First-principles data

Formula  Symmetry  Case  Theory  PBEsol-BTE ⟨κ_lat⟩ at 300 K [W/mK]  Smallest principal value of the PBEsol BTE lattice thermal conductivity tensor at 300 K [W/mK]  Ratio of κph in the most conductive direction to that in the least conductive (300 K, Boltzmann equation, PBEsol)  Mean frequency-normalised phonon broadening at 300 K from Boltzmann transport with the PBEsol functional [%]  κC/(κP + κC) at T = 300 K (PBEsol phonon BTE) [%]
ZnAlSbTe  R3m  temperature: 300  Boltzmann equation in PBEsol  13.97  13.51  1.05  0.81  0.34
Ca1 Ga4 O7  C2/c  temperature: 300  Boltzmann equation in PBEsol  5.64  4.58  1.65  1.58  9.15